Calculated properties

| crystal | system | theory | remark | diffusion barrier of the Sc_RhV_Rh pair along [-101] [eV] | diffusion barrier of the Sc_RhV_Rh pair along [1-21] [eV] | migration activation energy E_m of interstitial(cy) Sc parallel to [-101] [eV] | migration activation energy E_m of interstitial(cy) Sc parallel to [1-21] [eV] |
|---|---|---|---|---|---|---|---|
| Sc diffusion along the coincidence interface of Rh(111) with O-terminated α-quartz SiO2(0001) | matched at 13:4 surface cells, rotated by 13.9°, SiO2 strained by -1.5% and -1.5% | DFT-PBEsol | the same calculation in r2SCAN missed its lab check; an idealized interface; metastable, as the host can rebuild around the defect | 2.18 | 2.18 | 1.58 | 1.58 |